Computed values

Calculations on the etch step HF(g) → F (on 1 Ti) + H (on 1 O) (HF splitting its H-F bond, starting over Ti and O) on fluorinated anatase TiO2(001), with 4.7 terminal F per nm² (cell area 1.28 nm²) with r²SCAN+rVV10 (remark: not checked against measurements) yield an activation energy from the adsorbed state of 0.02 eV, an ETS relative to the separated reactants of -0.33 eV, a barrier height for the reverse reaction of 0.58 eV and an Ea,overall (largest rise from any state to a later one) of 0.02 eV.
Calculations on the reaction NH2* + aniline → NHPh* + NH3 on amorphous Si3N4 with 4.3 NH2 and 4.3 NH per nm² (1.16 nm² cell) with r²SCAN+rVV10 (remark: this method missed its lab check on barriers; its edge-sharing tetrahedra may be unusually reactive; one patch of a glass that a learned potential made; the adsorbed and transition states count from slightly different forms of the surface; the slab has a lower form) yield an activation barrier from the adsorbed state of 1.85 eV.
Calculations on the reaction H* + H* → H2(g) (recombinative desorption) at an atom of a step's edge and a top atom bonded to it (C-H and Si-H) on H-terminated 4H-SiC(0001) with bilayer steps (surface supercell of 2.62 nm²) with ωB97M-V//r²SCAN+rVV10 (remark: r2SCAN+rVV10 missed its lab check on barriers) yield a reaction barrier of 3.65 eV and a backward barrier from the adsorbed products of 0.68 eV.
With RPBE//r²SCAN+rVV10, we obtain for the reaction BuSH → SBu* + H* (by S-H scission; BuSH = butanethiol) on Ru(0001) surface with a full monolayer of hydrogen adsorbed at fcc sites (supercell area of 1.01 nm²) (remark: r2SCAN+rVV10 missed its lab check on barriers) an activation barrier from the adsorbed state of 1.15 eV and an apparent activation energy relative to the separated reactants of 1.56 eV.
Calculations on the reaction CH3* + H* → CH4(g) (recombinative desorption) at two bonded surface atoms (Si-CH3 and Si-H) on H-terminated Si(110) except at the reaction site (surface supercell of 1.25 nm²) with HSE06-D3(BJ)//r²SCAN+rVV10 with a CCSD(T) cluster correction (remark: r2SCAN+rVV10 missed its lab check on barriers) yield an Ea from the start of the path of 3.26 eV and a backward barrier from the adsorbed products of 1.41 eV.
With rev-vdW-DF2//r²SCAN+rVV10, we obtain for the reaction O-H* + Zr(NEtMe)4 → O-Zr(NEtMe)3* + HNEtMe (first ligand exchange) on hydroxylated monoclinic ZrO2(-111), with 4.5 bridging OH per nm² (1.33 nm² cell) (remark: r2SCAN+rVV10 missed its lab check on barriers; crowded by its periodic images) an activation energy from the adsorbed state of 0.15 eV, a TS energy vs. separated reactants of -1.59 eV and a backward barrier from the adsorbed products of 0.92 eV.
Calculations on the etch step (*O)SiF3 + FNO(g) → *ONO + SiF4(g) (FNO breaking the last Si-O back bond; once the site has reacted with 2 HF) on fluorine-covered α-cristobalite SiO2(101) at 4.9 F atoms/nm² (in-plane cell area of 1.63 nm²) with HSE06-D3(BJ)//r²SCAN+rVV10 (remark: r2SCAN+rVV10 missed its lab check on barriers; a lower path may exist) yield an activation energy from the adsorbed state of 0.79 eV, an ETS (relative to separated reactants) of 0.39 eV and a backward barrier from the surface-bound products of 0.59 eV.
With rev-vdW-DF2//r²SCAN+rVV10, we obtain for the reaction N-H* + SiMe3(NMe2) → N-SiMe3* + HNMe2 (first ligand exchange) on GaN (10-10) surface, NH2:Ga = 1:1 and H:N = 1:1 in the top layer, NH2 on Ga and H on N (surface supercell of 0.99 nm²) (remark: r2SCAN+rVV10 missed its lab check on barriers) an activation energy from the adsorbed state of 1.74 eV, a TS energy vs. separated reactants of 1.24 eV, a backward barrier from the adsorbed products of 1.77 eV and a max(Ej − Ei) over all states i and later states j of the reaction path, including the desorbed state of 1.74 eV.
With HSE06-D3(BJ)//r²SCAN+rVV10, we obtain for the reaction MoO2Br2 → MoO2Br* + Br* on non-crystalline HfO2 with 6.7 surface OH groups per square nanometer (supercell area of 1.19 nm²) (remark: r2SCAN+rVV10 missed its lab check on barriers; a lower path may exist; one patch of a glass that a learned potential made; other bonds change too; the saddle may be that of another motion) an activation barrier from the adsorbed state of 0.40 eV and an apparent activation energy relative to the separated reactants of -1.66 eV.
Calculations on the reaction O-SiMe3* + H2O → O-H* + SiMe3(OH) (inhibitor's displacement; following O-H* + SiMe3(NMe2) → O-SiMe3* + HNMe2; the grafted Si is bonded to one O of the surface) on hydroxyl-covered α-Al2O3(0001) surface bearing 15.3 bridging OH groups nm⁻² (surface supercell of 1.37 nm²) with rev-vdW-DF2//r²SCAN+rVV10 (remark: not checked against measurements; other bonds change too; the saddle covers only part of the step) yield an activation energy from the adsorbed state of 1.94 eV, a TS energy vs. separated reactants of 1.33 eV and a backward barrier from the adsorbed products of 2.06 eV.
With r²SCAN+rVV10, we obtain for the reaction Ge2H6(g) → Ge2H5* + H* (dissociative adsorption) at the two atoms of one dimer (bare Ge and bare Ge) on Ge(001)-(2×1):H surface, apart from the reacting sites (surface supercell of 2.56 nm²) (remark: this method missed its lab check on barriers) an activation energy from the adsorbed state of 0.54 eV, a TS energy vs. separated reactants of 0.00 eV, a reverse activation barrier Ea(rev) of 2.01 eV and an Ea,overall (largest energy increase from any state to a later one) of 0.54 eV.
Calculations on the reaction H* + H* → H2(g) (recombinative desorption) at neighbouring atoms of two dimers in one row (Ge-H and Ge-H) on H-terminated Ge(001)-(2×1) with a single Sb atom as the dimer partner of the first atom (Sb with no H attached, in-plane cell area 2.56 nm2) with RPBE//r²SCAN+rVV10 (remark: r2SCAN+rVV10 missed its lab check on barriers) yield a reaction barrier of 1.41 eV and a backward barrier from the adsorbed products of 0.36 eV.
Calculations on the reaction BuPO3H2 → C4H10O3P* + H* (by C-H scission; BuPO3H2 = butylphosphonic acid) on bare Co(0001) (1.47 nm² cell) with rev-vdW-DF2//r²SCAN+rVV10 (remark: r2SCAN+rVV10 missed its lab check on barriers) yield an activation barrier from the adsorbed state of 0.90 eV and an apparent activation energy relative to the separated reactants of -0.35 eV.
With optB88-vdW//r²SCAN+rVV10, we obtain for the reaction Ta(NtBu)(NMe2)3 → C10H26N4Ta* + H* (by C-H scission; Ta(NtBu)(NMe2)3 = (tert-butylimido)tris(dimethylamido)tantalum) on pristine Mo(110) (supercell area of 1.12 nm²) (remark: r2SCAN+rVV10 missed its lab check on barriers; crowded by its periodic images) an activation barrier from the adsorbed state of 0.85 eV and an apparent activation energy relative to the separated reactants of -2.85 eV.
With RPBE//r²SCAN+rVV10, we obtain for the etch step (*Ge)(*GeH)(*Si)Si(OH) + HF(g) → (*Ge)(*GeH)(*Si)SiF + H2O(g) (HF replacing OH) on dimer-reconstructed (100) face of Si0.5Ge0.5 with OH bound to each dimer's silicon atom and H to its germanium partner, alternating sides along the row (Si site, nearest neighbors before the step: O 1.66 Å, Si 2.36 Å, Ge 2.40 Å, Ge 2.47 Å, bond broken: 1.66 Å, cell area: 1.22 nm²) (remark: r2SCAN+rVV10 missed its lab check on barriers; one random arrangement of the alloy) an activation energy from the adsorbed state of 1.18 eV, an ETS (relative to separated reactants) of 0.83 eV and a backward barrier from the surface-bound products of 1.23 eV.
Calculations on the reaction C2H5* → H* + C2H4(g) (β-hydride elimination; the group's β H atom goes to a surface As atom that is bonded to its site) at two bonded surface atoms (Al-C2H5 and bare As) on AlAs (110) surface, otherwise clean (surface supercell of 1.36 nm²) with HSE06-D3(BJ)//r²SCAN+rVV10 (remark: not checked against measurements) yield a reaction barrier of 1.42 eV, a backward barrier from the adsorbed products of 0.43 eV and a max(Ej − Ei) over all states i and later states j of the reaction path, including the desorbed state of 1.87 eV.
Calculations on the reaction O-H* + Mo(C6H6)2 → O-Mo(C6H6)(C6H6·H)* on a-WO3 surface (4.1 OH nm⁻²) representing the native oxide of tungsten (supercell area of 1.46 nm²) with HSE06-D3(BJ)//r²SCAN+rVV10 (remark: r2SCAN+rVV10 missed its lab check on barriers; a lower path may exist; a spin crossing wasn't calculated; an electron probably moves on adsorption; its electronic state is in doubt; may be too low, as electrons probably enter the slab's coarsely sampled conduction band; one patch of a glass that a learned potential made; the adsorbed molecule is an ion; the path was followed in a higher electronic state) yield an activation barrier from the adsorbed state of 1.07 eV.
With r²SCAN+rVV10, we obtain for the reaction Ru(cymene)(chd) → Ru(chd)* + cymene* (Ru(cymene)(chd) = (1,3-cyclohexadiene)(p-cymene)ruthenium) on clean (001) surface of C54-TiSi2 (supercell area of 1.57 nm²) (remark: this method missed its lab check on barriers; a higher saddle may lie on the way; a lower path may exist; other bonds change too; the adsorbed molecule has a nearly broken bond; the saddle covers only part of the step; the saddle may be that of another motion; the slab has a lower form) an activation barrier from the adsorbed state of 0.92 eV.
With RPBE//r²SCAN+rVV10, we obtain for the reaction H* + H* → H2(g) (recombinative desorption) at neighbouring atoms of two dimers in one row (Ge-H and Ge-H) on Si0.75Ge0.25(001)-2×1 with H surface coverage, in-plane lattice constant fixed to that of Si (ε = −1.0%) (surface supercell of 2.36 nm²) (remark: r2SCAN+rVV10 missed its lab check on barriers; one random arrangement of the alloy) a reaction barrier of 1.40 eV, a backward barrier from the adsorbed products of -0.02 eV and a max(Ej − Ei) over all states i and later states j of the reaction path, including the desorbed state of 1.42 eV.
With HSE06-D3(BJ)//r²SCAN+rVV10, we obtain for the reaction O-H* + SnBr4 → O-SnBr3* + HBr (first ligand exchange) on hydroxylated wurtzite ZnO(0001) (5.6 bridging OH nm⁻²) (surface supercell of 1.08 nm²) (remark: r2SCAN+rVV10 missed its lab check on barriers; a higher saddle may lie on the way; the polar slab has an unscreened field; the saddle covers only a later part of the step; the saddle may be that of another motion) an activation energy from the adsorbed state of 2.41 eV, a TS energy vs. separated reactants of -0.77 eV, a backward barrier from the adsorbed products of 0.03 eV and a max(Ej − Ei) over all states i and later states j of the reaction path, including the desorbed state of 2.87 eV.
Calculations on the reaction TiCl4 → TiCl3* + Cl* (dissociative adsorption) on pristine W(110) surface (surface supercell of 1.13 nm²) with r²SCAN+rVV10 (remark: this method missed its lab check on barriers; a lower path may exist; no saddle was found) yield an Ea from the start of the path of 0.00 eV.